First-principles data

According to PBEsol on rescaled r²SCAN geometries, cleavage fracture on a (111) plane decorated with Ru_Co substitutional defects in cobalt disilicide (space group Fm-3m, no. 225) (fluorite (C1) structure, 2.05 Ru atoms/nm², i.e. 1 per 4 primitive cells of the cleavage plane, no net charge in the cell, fracture between atomic planes separated by 1.53 Å, both surfaces terminated by Si) (remark: not checked against measurements) has a change in unrelaxed cleavage energy per Ru atom with respect to the pristine crystal of -0.36 eV, a critical stress σc for rigid cleavage, estimated at the r²SCAN peak-stress opening of 28.0 GPa and an estimated change in peak cohesive stress (σ_max − σ_max,pure)/σ_max,pure at the r2SCAN peak-traction opening of -3.9 %.